When Co2NiY3 (space group P4/mmm) is calculated with DFT-LDA, the DOS within ~0.2 eV of EF is 0.561 states/eV per atom, the degree of spin polarisation around EF is 4.42 % and the max. atomic spin moment ms is 0.822 μB. We ran r2SCAN meta-GGA on MgSn2Y (space group I4/mmm) and found that its volume per atom is 24.5 Å³/atom. We ran r²SCAN+rVV10 on GeVZr (space group I4/mmm) and found that its ΔEf is -0.77 eV per atom. We ran MS0 on a (101) film of LaRu2Sb2 (about 8 Å thick (on the ordered crystal's own axes), with P for the outermost Sb) and found that its calculated electronic band gap is 0.00 eV. We ran r²SCAN+rVV10 on Sn substituting for Ga (site 2 of 2) in Ga3Al4BN8 (space group Cm) (1 in 12) and found that its M_tot per cell is 1 μB and its max. atomic spin moment ms is 0.118 μB. We ran DFT (PBEsol) on Cu2GaTe4Zn (space group I-42m) and found that its DOS within ~0.4 eV of EF is 0.422 states/eV per atom. When a P-on-Te substitution (3-fold site) in Rh5Te8 (space group P-3m1) (1-in-16 replacement) is calculated with r2SCAN meta-GGA, the unit-cell edge length a is 7.911 Å, the c-axis length is 5.639 Å, the average distance from the dopant site to its 3 nearest neighbors is 2.305 Å and the change in average atomic volume is -0.123 %. When L12 Co3Ti (space group Pm-3m) is calculated with DFT-LDA, the magnetic moment is 0.16 μ_B/atom. When BeCd2Mg3S3Te3 (space group Cm) is calculated with r2SCAN meta-GGA, the mass per unit volume is 4.065 g/cc, the average nearest-neighbor distance ⟨dNN⟩ is 2.451 Å, the unit-cell edge length a is 15.87 Å, the b is 4.260 Å, the c-axis length is 9.823 Å and the interaxial angle β in the conventional cell is 104.9 deg. We ran BLYP on Al2Co3Hf3InIr3 (space group Imm2) (remark: doubtful: it includes the strain energy of another functional's geometry) and found that its ΔEf is -0.67 eV per atom. When a neutral Co-on-Ge antisite in Ru3Co3Ge2Si4 (space group Amm2) (36-atom cell, from the pure elements) is calculated with r2SCAN meta-GGA, the defect formation enthalpy ΔHf is -0.11 eV. When the (010) La2N4W surface (space group Fddd) (d_slab = 8.0 Å) is calculated with HSE06 hybrid DFT, the calculated lowest direct band-gap energy E_dir is 1.824 eV. We ran MACE-MPA-0 (machine-learned potential) on Al4AsPSb2 (space group Cm) and found that its Debye temperature ΘD from the average sound velocity is 323.2 K. When a neutral native Pb interstitial in Ba3O9PbTi2 (space group P-3m1) (simulation box of 30 atoms) is calculated with r2SCAN meta-GGA, the largest atomic shift in the host crystal is 0.840 Å. When Ti2TaGe2 (space group P4/mbm) is calculated with PET-OMat-S (machine-learned potential), the second-order elastic constant C44 is 97.71 GPa, the isotropic Poisson ratio (VRH) is 0.248, the polycrystalline longitudinal sound velocity is 5.602 km s⁻¹, the transverse elastic wave velocity in the polycrystal is 3.242 km s⁻¹ and the Debye temperature ΘD from the average sound velocity is 422.7 K. We ran r2SCAN meta-GGA on a (001) film of VPt3 (about 9 Å thick ({0001} on the underlying hexagonal axes)) (remark: doubtful) and found that its WF is 5.31 eV.